First-principles data

Ca2Pd4GaGe3 [P-4m2] by r2SCAN => plasma frequency ω_p 5.09 eV, rms electron group velocity at E_F 6.20 ×10⁵ m/s, product of electrical resistivity ρ and carrier mean free path λ 12.2 ×10⁻¹⁶ Ω m², minimum plasma frequency 4.01 eV, plasma frequency along the direction where it is highest 5.55 eV, ρλ along the most favorable axis 9.97 ×10⁻¹⁶ Ω m²